DFT results

According to r2SCAN on HSE06 geometries, a Mg_Al-Zn_Al pair in AlN (charge 0, spin 1, about Cs symmetry, nucleus: N with 3 Al at 1.86 to 1.89 Å and 1 Zn at 1.93 Å, 3.18 Å from the atom with the most spin, mean of 2 alike) has a ¹⁴N NQCC of 1.27 MHz and a spin density integrated over the atom's Voronoi cell of 0.139 electrons.

According to r2SCAN on HSE06 geometries, Hf on Si's site next to Mg on Si's site in β-Si3N4 (P63/m) (charge -1, spin 1/2, about Cs symmetry, nucleus: N with 1 Si at 1.69 Å, 1 Hf at 1.98 Å and 1 Mg at 2.01 Å, with the most spin) has a ¹⁴N NQCC of 5.33 MHz and a spin density integrated over the atom's Voronoi cell of 0.691 electrons.

At the r2SCAN on HSE06 geometries level, the point defect Re_Ga in GaN (charge +2, spin 1, about C3v symmetry, nucleus: N with 1 Re at 1.94 Å and 3 Ga at 2.03 Å, 1.94 Å from the atom with the most spin) shows a ¹⁴N NQCC of 0.57 MHz and a spin density integrated over the atom's Voronoi cell of 0.113 electrons.

At the r2SCAN on HSE06 geometries level, a Be_B-V_N pair in zinc blende BN (charge -1, spin 1/2, about Cs symmetry, nucleus: N with 3 B at 1.52 to 1.53 Å and 1 Be at 1.70 Å, 4.06 Å from the atom with the most spin) shows a ¹⁴N NQCC of -1.89 MHz and a spin density integrated over the atom's Voronoi cell of 0.010 electrons.

At the r2SCAN on HSE06 geometries level, N on O's site next to Zn on Al's site in α-Al2O3 (R-3c) (charge 0, spin 1, about C1 symmetry, nucleus: N with 3 Al at 1.90 to 2.23 Å and 1 Zn at 2.28 Å, part of the defect and with the most spin) shows a ¹⁴N NQCC of -5.86 MHz and a spin density integrated over the atom's Voronoi cell of 1.480 electrons.